{"compound": "scheelite-type silver pertechnetate", "space_group": "I4_1/a, no. 88", "method": "r²SCAN", "bulk modulus [GPa]": 50}
{"compound": "Er2Pd3Ga5", "space_group": "Cmc2_1, no. 36", "method": "r²SCAN", "bulk modulus [GPa]": 112}
{"compound": "Ca6ZnMnO8", "space_group": "P4/mmm", "method": "r2SCAN+U", "bulk modulus [GPa]": 126}
{"compound": "AgInTe2 (silver indium telluride)", "space_group": "I-42d, no. 122", "method": "r2SCAN+rVV10", "bulk modulus [GPa]": 45, "expt.": "bulk modulus 29.6 GPa (chalcopyrite)"}
{"compound": "SmCu4Ag", "space_group": "F-43m", "method": "r²SCAN", "bulk modulus [GPa]": 116}
{"compound": "Co2NbGa", "space_group": "Fm-3m", "method": "r²SCAN", "bulk modulus [GPa]": 206}
{"compound": "Ce3CoC4", "space_group": "P-1, no. 2", "method": "r²SCAN", "bulk modulus [GPa]": 87}
{"compound": "Cu2HgIn2S5", "space_group": "Cm", "method": "r²SCAN", "bulk modulus [GPa]": 69}